Simulation summary

We ran r²SCAN on GaNi$_{3}$LaB (P6/mmm, No. 191) and found that its shortest Ni–B distance is 2.04 Å, its shortest Ni–Ga distance is 2.50 Å, its shortest La–Ni distance is 2.99 Å and its shortest La–Ga distance is 3.09 Å. We ran r²SCAN on AlPtPd$_{6}$ (P4/mmm, No. 123) and found that its distance between nearest palladium atoms is 2.70 Å, its shortest Pd–Al distance is 2.73 Å and its shortest Pd–Pt distance is 2.75 Å. When NiCuTeO$_{6}$ (P4$_{2}$nm, No. 102) is calculated with r²SCAN+U, the shortest Te–O distance is 1.91 Å, the shortest Ni–O distance is 1.92 Å and the shortest Cu–O distance is 1.94 Å. When Bi$_{3}$La$_{4}$Se (P2/c, No. 13) is calculated with r²SCAN+rVV10, the shortest La–Se distance is 3.18 Å and the shortest La–Bi distance is 3.24 Å. When Ga$_{4}$EuNa (P$\bar{6}$m2, No. 187) is calculated with r²SCAN, the distance between nearest gallium atoms is 2.62 Å, the shortest Na–Ga distance is 2.95 Å and the shortest Eu–Ga distance is 3.05 Å. When MnFeNiSi (F-43m) is calculated with r²SCAN, the shortest Mn–Fe distance is 2.44 Å and the shortest Ni–Si distance is 2.44 Å. When Y$_{2}$PbBr$_{2}$ (R$\bar{3}$m, No. 166) is calculated with r²SCAN+rVV10, the shortest Y–Br distance is 2.98 Å and the shortest Pb–Y distance is 3.03 Å. We ran r²SCAN+U on Mo$_{3}$Ni$_{2}$Cs$_{2}$O$_{12}$ (P2$_{1}$3, No. 198) and found that its shortest Mo–O distance is 1.76 Å, its shortest Ni–O distance is 2.05 Å and its shortest Cs–O distance is 3.12 Å.